[r2SCAN] diamond cubic Si, Ge_i center, net spin 0 μB at charge +2 and 1 μB at charge +1 (remark: one charge is never the lowest (negative U)): mass-weighted displacement ΔQ between the charge states (+2/+1) = 2.86 amu^½ Å, largest displacement of an atom between the charge states (+2/+1) = 0.31 Å
[HSE06] monoclinic HfO2 (#14), S_O center, on the O site with 3 Hf neighbours at a mean 2.08 Å, net spin 0 μB at charge +8 and 1 μB at charge +7 (remark: it has rearranged away from the named sites; the same atoms are lower as another defect; one charge is never the lowest (negative U); an unsure charge correction): mass-weighted displacement ΔQ between the charge states (+8/+7) = 5.89 amu^½ Å, largest displacement of an atom between the charge states (+8/+7) = 0.69 Å